Simulation summary

At the B2GP-PLYP-D3(BJ)//ωB97X-D3(BJ) level, the gas-phase dissociative electron attachment e⁻ + Ta(NtBu)(NMe2)3 → Ta(NMe2)3⁻ + NtBu (remark: not checked against measurements; spin-contaminated; an electronic state is unsure) shows a thermochemical onset at 0 K of 6.85 eV.
At the B2GP-PLYP-D3(BJ)//ωB97X-D3(BJ) level, the reaction NiPr2(g) + e⁻ → CH3CHNCH(CH3)2⁺(g) + CH3(g) + 2e⁻ (parent molecule: diisopropylaminyl radical) (remark: not checked against measurements) shows a thermochemical onset at 0 K of 9.15 eV.
At the CCSD(T)//ωB97X-D3(BJ) level, electron-impact ion-pair formation from gas-phase La(OH)3 yielding La(OH)2⁺ and OH⁻ (remark: not checked against measurements) shows a thermochemical onset at 0 K of 8.40 eV.
At the CCSD(T)//ωB97X-D3(BJ) level, the electron-impact fragmentation of NbO2(OH) gas into the cation NbO(OH)⁺ and the atomic anion O⁻ (remark: not checked against measurements; some of this molecule's thresholds have a large triples correction) shows a thermochemical onset at 0 K of 12.76 eV.
At the r²SCAN-D4//ωB97X-D3(BJ) level, the reaction B(OH)(g) + e⁻ → B⁺(g) + OH⁻(g) + e⁻ (remark: not checked against measurements) shows a thermochemical onset at 0 K of 13.78 eV.
At the CCSD(T)//ωB97X-D3(BJ) level, the gas-phase dissociative ionization e⁻ + NbMe2 → NbMe⁺ + CH3 + 2 e⁻ (remark: not checked against measurements) shows a thermochemical onset at 0 K of 9.52 eV.
According to ωB97M-V//ωB97X-D3(BJ), the gas-phase electron-impact dissociative ionization e + Ti(SiCl3)Cl3 → Ti(SiCl3)Cl2⁺ + Cl + 2e (remark: not checked against measurements; a ground state's spin is unsure) has a thermochemical onset at 0 K of 11.63 eV.
According to ωB97M-V//ωB97X-D3(BJ), the gas-phase dissociative ionization e⁻ + MgH(iPr) → MgH + iPr⁺ + 2 e⁻ (remark: not checked against measurements) has a thermochemical onset at 0 K of 9.46 eV.